First-principles data

When Al replacing Ge neighboring Ga replacing Ge in rutile GeO2 (charge -1, spin 1/2, about Cs symmetry, nucleus: Ge with 6 O at 1.83 to 1.95 Å, 1.95 Å from the atom with the most spin) is calculated with hybrid DFT (HSE06), the e²qQ/h of ⁷³Ge is 22.9 MHz, the quadrupolar asymmetry parameter ηQ is 0.24, the atomic spin population (Voronoi partitioning) is -0.008 electrons, the spin-up minus spin-down s occupation in the atom's PAW sphere is -0.003 electrons, the net p-electron spin within the atom's projector augmented-wave sphere is -0.007 electrons and the atomic d spin population ρd (PAW sphere) is -0.002 electrons.